DFT results

monoclinic HfO2 (space group P21/c), interstitial Ni, in the lowest form on its migration path
functional: PBEsol
remark: not checked against measurements
minimum principal component of the elastic dipole tensor for q = 0 (positive = expansive): 3.9 eV
median of the three elastic dipole tensor eigenvalues for the defect with charge 0 (positive when the crystal tends to expand): 5.4 eV
largest eigenvalue of the defect force-dipole tensor at charge 0 (positive when the defect expands the lattice): 12.0 eV

4H-silicon carbide (space group P6_3mc), substitutional oxygen on the carbon site complexed with an interstitial oxygen atom, ground-state structure at each charge state q
functional: DD-r2SCAN
remark: not checked against measurements
lowest principal value of the defect elastic dipole, q = +2, Fermi energy at the valence-band maximum (expansion positive): -10.5 eV
median eigenvalue of Pij for q = +2 and EF = Ev (positive = lattice expansion): 7.1 eV
maximum principal elastic dipole, charge +2, EF − E_VBM = 0 (positive for expansion): 41.0 eV